First-principles data

Task: estimate the DFT-HSE06 result for C_{O}–Cl_{O} in monoclinic ZrO2 (space group P21/c) (charge 0, spin 1/2, on the O site with 4 Zr at a mean 2.21 Å and the O site with 3 Zr at a mean 2.09 Å, about C1 symmetry, nucleus: Zr with 5 O at 2.06 to 2.26 Å, 1 C at 2.31 Å and 1 Cl at 2.43 Å, 2.31 Å from the atom with the most spin) (remark: this charge is never the stable one).
Answer: quadrupole interaction constant eQV_zz/h for zirconium-91 -25.1 MHz, asymmetry parameter of the electric-field-gradient (EFG) tensor 0.58, atomic spin population (Voronoi partitioning) 0.039 electrons, local s-channel spin population (PAW-sphere projection) 0.004 electrons, N_p↑ − N_p↓ in the atom's PAW sphere 0.002 electrons and d contribution to the site's PAW-sphere spin magnetisation 0.026 electrons